Computed values

Calculations on the (10-10) surface of Hf5CuPb3 (P63/mcm) with r2SCAN yield an adsorption energy of F by r2SCAN of -2.775 eV.

With r2SCAN, we obtain for Ga3Hf3Nb2 (#193) (remark: −3.05 eV and −3.23 eV on other faces) an adsorption energy of F by r2SCAN of -3.021 eV.

Calculations on the (0001) surface of HfTa3C2 (P-3m1) with r2SCAN yield an adsorption energy of F by r2SCAN of -2.588 eV.

Calculations on the (110) surface of Heusler Ni2HfAl (Fm-3m) with r2SCAN yield an adsorption energy of F by r2SCAN of -2.167 eV.